Computed values

r²SCAN run on La4Cu3Au [Pmm2] finished: ρ × λ (worst axis) = 24.5 ×10⁻¹⁶ Ω m², current spin polarization = -8 %
r²SCAN run on Ba2Mg4Ge3Bi [P-4m2] finished: mean atoms-in-molecules (AIM) basin volume for Ba = 29.1 Å3, mean atoms-in-molecules (AIM) basin volume for Mg = 7.9 Å3, mean atoms-in-molecules (AIM) basin volume for Ge = 44.1 Å3, mean atoms-in-molecules (AIM) basin volume for Bi = 41.8 Å3
HSE run on Cu2GaTeSe2 [Cc] finished: calculated band gap = 0.00 eV
r²SCAN+rVV10 run on Cs2CuBr2Cl2 [Cmce] finished: total magnetic moment per atom = 0.14 μB per atom
r²SCAN run on LaAgSi2 [Cmcm] finished: ε2^inter(3 eV) = 16, ε2^inter(5 eV) = 7.6
r²SCAN+U run on Ac2AgNiO6 [P21/c] finished: Ac 5f orbital occupancy per atom = 0.4, occupied Ac 5f band center relative to the Fermi level = -2.83 eV, O 2p orbital occupancy per atom = 4.8, occupied O 2p band center relative to the Fermi level = -2.68 eV
r²SCAN run on Mg2AgAu [P4/mmm] finished: PDOS(EF) of silver 4d orbitals per eV per atom of Ag = 0.026, PDOS(EF) of gold 5d orbitals per eV per atom of Au = 0.043
r²SCAN run on Ta6NbW5 [Immm] finished: PDOS(EF) of tantalum 5d orbitals per eV per atom of Ta = 0.60, PDOS(EF) of niobium 4d orbitals per eV per atom of Nb = 1.22, PDOS(EF) of tungsten 5d orbitals per eV per atom of W = 0.76